DFT results

When S incorporated on the O sublattice (SO) (4-fold site) in fergusonite GdTaO4 in C2/c (sublattice concentration 1/16) is calculated with DFT-PBEsol, the total spin magnetic moment of the cell is 28 μB and the largest single-site spin moment (m_max) is 6.875 μB.
We ran DFT-HSE06 on Sc incorporated on the Ba sublattice (ScBa) (6-fold site) in palmierite-type Ba3P2O8 (8.33% Sc doping) and found that its total spin magnetic moment of the cell is 1 μB.
When Sb incorporated on the W sublattice (SbW) in WMo2Se2Te4 in P-6m2 (sublattice concentration 1/4) is calculated with DFT-PBEsol (remark: doubtful), the total spin magnetic moment of the cell is 0.000 μB and the largest single-site spin moment (m_max) is 0.000 μB.
When a neutral F interstitial in RbCdIrCl6 in P312 (27-atom cell) is calculated with DD-RSH-CAM, the total spin magnetic moment of the cell is 1 μB and the largest single-site spin moment (m_max) is 0.665 μB.
When Y incorporated on the Ca sublattice (YCa) in SrCaPI in R3m (sublattice concentration 1/7) is calculated with DFT-PBEsol (remark: doubtful), the total spin magnetic moment of the cell is 0.073 μB and the largest single-site spin moment (m_max) is 0.007 μB.
When B substituting for N in AgNCO in R-3 (1 in 12) is calculated with DFT-r2SCAN (remark: doubtful: the cell isn't fully relaxed), the total spin magnetic moment of the cell is 2 μB and the largest single-site spin moment (m_max) is 0.547 μB.
We ran DFT-PBEsol on neutral Ne in an interstitial position (Ne_i) in Cs2V5O13 in I4mm (40-atom supercell) (remark: doubtful: the moment doesn't fit the electron count, so bands are partly filled on this k-mesh) and found that its total spin magnetic moment of the cell is 1.556 μB and its largest single-site spin moment (m_max) is 0.355 μB.
We ran DFT-PBEsol on a neutral P vacancy (site 6 of 6) in In3GaAl2P6 in Cm (36-atom cell) (remark: doubtful) and found that its total spin magnetic moment of the cell is 0.086 μB and its largest single-site spin moment (m_max) is 0.007 μB.
When a neutral Cl vacancy (VCl) (site 3 of 8) in W6PCl17 in Imm2 (24-atom supercell) is calculated with SOGGA11 (remark: doubtful), the total spin magnetic moment of the cell is 0.490 μB and the largest single-site spin moment (m_max) is 0.086 μB.
When Br incorporated on the O sublattice (BrO) (site 3 of 5) in K2MgH4Cr2O10 in P-1 (sublattice concentration 1/20) is calculated with LDA+U, the total spin magnetic moment of the cell is 0.999 μB and the largest single-site spin moment (m_max) is 0.959 μB.
We ran r2SCAN+rVV10 on Ti incorporated on the Cr sublattice (TiCr) (site 2 of 2) in CaCr2Se4 in P2/m (sublattice concentration 1/8) and found that its total spin magnetic moment of the cell is 22 μB and its largest single-site spin moment (m_max) is 3.087 μB.
When a neutral Ge vacancy (VGe) (next to 3 Te) in Ge2Bi2STe4 in R3m (36-atom supercell) is calculated with rVV10 (remark: doubtful), the total spin magnetic moment of the cell is 0.428 μB and the largest single-site spin moment (m_max) is 0.107 μB.
We ran DFT-HSE06 on Ge incorporated on the B sublattice (GeB) (site 1 of 4) in InAlB4N6 in P3m1 (25% Ge doping) (remark: doubtful) and found that its total spin magnetic moment of the cell is 0.250 μB and its largest single-site spin moment (m_max) is 0.071 μB.
When P incorporated on the S sublattice (PS) in LiAuS2 in C2/m (5.56% P doping) is calculated with DFT-PBEsol (remark: doubtful: the moment doesn't fit the electron count, so bands are partly filled on this k-mesh), the total spin magnetic moment of the cell is 0.667 μB and the largest single-site spin moment (m_max) is 0.169 μB.
When AlFe9Si6 in Amm2 (two dopants in close proximity) is calculated with DFT-HSE06 (remark: doubtful), the total spin magnetic moment of the cell is 37.12 μB.
We ran N12 on Sb incorporated on the Ca sublattice (SbCa) (site 2 of 2) in two-layer pseudowollastonite (CaSiO3) (sublattice concentration 1/6) and found that its total spin magnetic moment of the cell is 1 μB and its largest single-site spin moment (m_max) is 0.322 μB.
We ran mBEEF on Cr incorporated on the B sublattice (CrB) in low-pressure Mg3BN3 (sublattice concentration 1/8) and found that its total spin magnetic moment of the cell is 2.999 μB and its largest single-site spin moment (m_max) is 3.000 μB.
When Te substituting for Y in scheelite-type YVO4 in I41/a (1 in 4) is calculated with rMS-RPBEl, the total spin magnetic moment of the cell is 1 μB and the largest single-site spin moment (m_max) is 0.935 μB.
We ran DFT-PBEsol on Au incorporated on the Pd sublattice (AuPd) in La2Pd2O5 in P4_2/m (sublattice concentration 1/8) and found that its total spin magnetic moment of the cell is 1 μB and its largest single-site spin moment (m_max) is 0.363 μB.
We ran HLE17 on Co incorporated on the Au sublattice (CoAu) in Ba2AuInO4 in P4/mmm (sublattice concentration 1/4) and found that its total spin magnetic moment of the cell is 2 μB and its largest single-site spin moment (m_max) is 1.876 μB.
When P substituting for O (next to 3 Nb) in R-Nb2O5 in C2/m (1 in 30) is calculated with r2SCAN+rVV10, the total spin magnetic moment of the cell is 1 μB and the largest single-site spin moment (m_max) is 0.519 μB.
When a neutral Sc vacancy (site 2 of 3) in YSc3In2N6 in C2 (36-atom cell) is calculated with DFT-PBEsol (remark: doubtful: the moment doesn't fit the electron count, so bands are partly filled on this k-mesh), the total spin magnetic moment of the cell is 2.603 μB and the largest single-site spin moment (m_max) is 0.274 μB.
When neutral Ta on the Na site (TaNa) in NaSr3TaO6 in R-3c (44-atom supercell) is calculated with DFT-r2SCAN, the total spin magnetic moment of the cell is 2 μB.
We ran r2SCAN+rVV10 on a neutral Mn vacancy (VMn) (site 2 of 2) in K2Mn3S4 in P2/c (36-atom supercell) (remark: not the ground state) and found that its total spin magnetic moment of the cell is 53 μB and its largest single-site spin moment (m_max) is 4.315 μB.